Simulation summary

Calculations on ScRuP (No. 189) (biaxially strained by +1% in the (0001) plane) with LDA yield an average DOS within approximately ±0.2 eV of the Fermi level of 0.342 states/eV per atom.
With PBE0, we obtain for K$_{3}$P (No. 194) (under +1.8% shear between [1$\bar{1}$00] and [0001]) a calculated minimum direct band gap of 1.597 eV.
With AM05, we obtain for CaSrTi2O6 (P4/mmm) a calculated minimum direct band gap of 2.083 eV.
Calculations on Ga$_{5}$AlN$_{6}$ (No. 156) with GLLB-SC yield a calculated electronic band gap of 3.57 eV.
With PBE, we obtain for TiW (No. 123) (remark: doubtful) a magnetization M of 0.20 μB per atom.
With PBE, we obtain for tetragonal BaO$_{2}$ (biaxially strained by +2% in the (110) plane) a lowest Γ-point phonon frequency excluding acoustic modes (imaginary reported as negative) of 65.36 cm^-1, an average ε$_{∞}$ of 3.478 and a static refractive index n(0) averaged over directions of 1.865. Experiment gives unstrained BaO2 (I4/mmm) a refractive index of 1.775 (at 589 nm, middle principal value).
Calculations on Rb$_{4}$PtPdC$_{4}$ (No. 164) (biaxially strained by +3% in the (0001) plane) with PET-MAD-S 1.6 (machine-learned potential) yield an energy relative to the unstrained structure of 8.438 meV per atom and a mean in-plane stress (negative in compression) of 1.578 GPa.
With PBEsol, we obtain for V$_{6}$PN$_{2}$ (No. 162) (ordered P$\bar{3}$1m structure with 33% unlike-atom pairs) an average DOS within approximately ±0.4 eV of the Fermi level of 0.775 states/eV per atom.
Calculations on zinc-blende HfC (F-43m) with PBE0@PBE (remark: doubtful: the step to a band edge, which was taken from another method's bands, may not hold here) yield a calculated electronic band gap of 1.49 eV.
With WC, we obtain for a sheet of In3Al2GaSe6 (+0.75% biaxial strain in its plane) (remark: doubtful) a valence band maximum below the vacuum level of 6.14 eV.
Calculations on ordered Ga$_{0.5}$Al$_{0.5}$N (No. 156) (biaxially strained by -2.4% in the (0001) plane, cell otherwise fixed) with PBE yield a mean distance to the closest neighbouring atom of 1.894 Å, a minimum distance from Al to its nearest neighbors of 1.884 Å and a longest Al–neighbour distance in the first coordination sphere of 1.887 Å.
With TPSS, we obtain for a two-dimensional structure of InSe (biaxially strained in plane by +0.75%) an electron affinity (EA) of 4.49 eV.
With rev-vdW-DF2, we obtain for Ge$_{2}$O$_{3}$ (No. 63) a V/N of 11.7 Å3/atom.
With PET-OMat-S (machine-learned potential), we obtain for InGaZnO$_{4}$ (No. 160) (uniaxial strain ε = -0.75% along [1$\bar{1}$00]) a V/N of 12.1 Å3/atom.
Calculations on Co$_{2}$S$_{2}$O$_{9}$ (No. 43) with PBE+U yield a formation energy per atom of -1.00 eV atom⁻¹.
With PBEsol, we obtain for pyrite-type MgTe2 (Pa-3) (+1.5% biaxial strain in the (111) plane) a lowest Γ-point phonon frequency excluding acoustic modes (imaginary reported as negative) of 52.62 cm^-1.